First-principles data

## the gas-phase dissociative electron attachment e⁻ + Bi(vinyl)3 → Bi(vinyl)2⁻ + C2H3
CCSD(T)//ωB97X-D3(BJ) results
remark: not checked against measurements
thermodynamic threshold energy at 0 K: 1.12 eV

## isolated neutral Zn–Cs diatomic system, lowest electronic state found, spin-unrestricted
scalar-relativistic Hartree-Fock results
remark: unlike r2SCAN's
Nα − Nβ at R = 1.3 Å: 3
Nα − Nβ at R = 1.4 Å: 3
Nα − Nβ at R = 1.5 Å: 3
Nα − Nβ at R = 1.6 Å: 3

## MgAl2O4 spinel (space group Fd-3m), B on O's site
DFT-HSE06 results
remark: an unsure finite-size correction; the host's gap may be too narrow
E(+5/+3) - E_VBM: 2.44 eV
E_CBM - E(+5/+3): 4.74 eV

## Σ3 (11-1)/(-1-15)[1-10] asymmetric tilt grain boundary in rock-salt ZrN
DFT-r2SCAN results
remark: not checked against measurements; a lower structure may exist
γGB: 2.075 J/m²
excess volume per unit area: 0.74 Å